DFT results

H1 O5 Rb5 Si1 in C2/m, #12
functional: HSE06
calculated least direct gap: 4.35 eV
calculated band gap with spin-orbit coupling: 4.29 eV

O3 Ru1 Sr1 in C222₁, #20
functional: HSE06
calculated least direct gap: 1.34 eV